Formula, Symmetry, Functional, Result
RbGdMnTe3, Cmcm, HSE06, calculated electronic band gap 2.19 eV
Nb3SBr7, "P3m1, #156", r²SCAN+rVV10, conduction-band density-of-states effective mass 7.2 m_e; conduction band effective density of states N_c at room temperature 4.9e+20 cm⁻³; energy separation to the next conduction band 0.67 eV; effective hole mass 6.8 m_e; density of states effective mass of holes 11 m_e; N_V (300 K) 9.5e+20 cm⁻³
CePd2Al2, "P4/nmm, #129", r²SCAN, calculated electronic band gap 0.00 eV
TlAuThTe3, "Cmcm, #63", r²SCAN+rVV10, m_e*[100] 0.58 m_e; effective electron mass in the b direction 0.92 m_e; electron effective mass along c 1.8 m_e
Ta3CoN, P-1, r²SCAN, single-crystal elastic constant C45 8.9 GPa; single-crystal elastic constant C46 2.5 GPa; single-crystal elastic constant C56 -1.0 GPa
SrAu4Al2, I4/mmm, r²SCAN, bulk modulus B_0 106 GPa
Sr4Ca5Mg2, "P2/m, #10", r²SCAN, calculated electronic band gap 0.00 eV
FeGeOTe, "P212121, #19", r²SCAN, zz component of the Fe electric-field-gradient tensor in its principal axis system 3.61 ×10²¹ V/m²; EFG asymmetry (Fe) 0.64; zz component of the Ge electric-field-gradient tensor in its principal axis system -9.29 ×10²¹ V/m²; EFG asymmetry (Ge) 0.62; modulus of the germanium nuclear quadrupole coupling e²Qq/h 44.0 MHz; max. NQR freq. (Ge) 7.10 MHz
HgMn5Br12, "C2/m, #12", r²SCAN+U+rVV10, energy above hull (E_hull) 7 meV/atom; calculated density 4.83 g/cm^3; SOC-corrected formation energy -1.128 eV per atom
MgPd5S, "P4/mmm, #123", r²SCAN, single-crystal elastic constant C11 208 GPa; single-crystal elastic constant C12 136 GPa; single-crystal elastic constant C13 108 GPa; single-crystal elastic constant C33 223 GPa; single-crystal elastic constant C44 41.3 GPa; single-crystal elastic constant C66 80.2 GPa
Tl2NdTbS4, "P2/m, #10", r²SCAN+rVV10, average electron effective mass 0.93 m_e
Mg6RuGa2, P-62m, r²SCAN, reflectance dip wavelength 470 nm; R_min at the reflectivity dip 63 %